Calculated properties

compound & symmetry & case & functional & result \\
\hline
ordered In$_{0.6}$Al$_{0.4}$P & C2/m & biaxial ε$_{∥}$ = +2.4%, (001) plane & GAM & average DOS within approximately ±0.2 eV of the Fermi level 0.460 states/eV per atom \\
MoMn$_{2}$AlB$_{4}$ & Pmmm & - & DFT (LDA) & average DOS within approximately ±0.2 eV of the Fermi level 0.555 states/eV per atom; DOS spin polarization near E$_{F}$ 26.32 %; maximum atom-resolved spin moment 0.919 μB \\